formula  symmetry  case  functional  remark  calculated lowest direct band-gap energy E<sub>dir</sub> [eV]
Al<sub>3</sub>Ga<sub>2</sub>AsSb<sub>4</sub>  Imm2  (1 0 0) surface plane, 6.5 Å thick film  DFT (PBE)  doubtful: the gap is so narrow that the bands may be crossed or inverted  0.285